Computed values

According to one-shot HSE06 on r²SCAN+rVV10 orbitals and geometries, a free-standing (100) slab of polar orthorhombic (Pca21) ZrO2 with 6 cation layers (polar axis c, at +3% biaxial strain, bare) (remark: not checked against measurements) has an E_rel of the parent bulk at equal strain (ref. unstrained bulk m-phase, P21/c) of 154.4 meV per cation.